DFT results

crystal  case  theory  remark  result
AlCl3 adsorbed on the fluorinated m-HfO2(-111) surface with a surface F density of 18.3 nm⁻²  adsorbed as the whole molecule, 0.76 per square nanometre  ωB97M-V//r²SCAN+rVV10  not checked against measurements; the surface is metastable, as it has a lower form; a bond of the surface opens  ΔE_ads relative to ½ Al2Cl6(g) -0.99 eV
AlCl3 adsorbed on Si0.5Ge0.5(100) with OH on the Si and H on the Ge of each dimer, on alternate sides of the row  adsorbed as the whole molecule, 0.82 per square nanometre  r²SCAN+rVV10  not checked against measurements; one random arrangement of the alloy  ΔE_ads relative to ½ Al2Cl6(g) -1.17 eV
single neon atom on a pristine suspended single-layer 1H-WS2 membrane  -  RPBE-D3(0) on r²SCAN+rVV10 geometries  r2SCAN+rVV10 missed its lab check on the few such cases measured  adsorption energy E_ads in the physisorbed state (negative when bound) -0.053 eV; intrapore well energy relative to the isolated guest 9.39 eV
one Ar atom on free-standing monolayer 1H-MoS2 with two neighbouring S vacancies in the upper face  -  rev-vdW-DF2 on r²SCAN+rVV10 geometries  r2SCAN+rVV10 missed its lab check on the few such cases measured  adsorption energy (in its physisorption well on the upper side, negative if bound) -0.127 eV
adatom of silicon on the IrAl(110) surface terminated by a mixed aluminum–iridium layer  2.0 Si atoms per nm², energetically preferred site  r²SCAN+rVV10 on rescaled rev-vdW-DF2 geometries  the same calculation in rev-vdW-DF2 missed its lab check on pure metals  adsorption energy (Si taken from solid Si, negative if exothermic) -0.46 eV
Si(100)-(2×1) with one Br on each dimer atom, with adsorbed AlMe3  adsorbed as the whole molecule, 0.85 per square nanometre  HSE06-D3//r²SCAN+rVV10  not checked against measurements; at best metastable, as a reacted form is lower in r2SCAN+rVV10  adsorption energy referenced to half a gas-phase Al2Me6 dimer 0.03 eV
one H2 molecule on freestanding N-doped porous graphene (pore of one missing six-atom ring, 6 substitutional N atoms at the rim)  -  RPBE-D3(0) on r²SCAN+rVV10 geometries  r2SCAN+rVV10 missed its lab check on the few such cases measured; the molecule can also react with the sheet  adsorption energy E_ads in the physisorbed state (negative when bound) -0.100 eV
free-standing h-BN monolayer with one N2 molecule on it and a four-atom pore (one N and its three neighbours removed) whose 6 edge atoms are replaced by O  -  HSE06-D3(BJ) on r²SCAN+rVV10 geometries  r2SCAN+rVV10 missed its lab check on the few such cases measured  adsorption energy E_ads in the physisorbed state (negative when bound) -0.136 eV